Hf4ZnPbC2 (P-6m2)
functional: MS2
remark: doubtful: it includes the strain energy of another functional's geometry
E_f: -0.63 eV/atom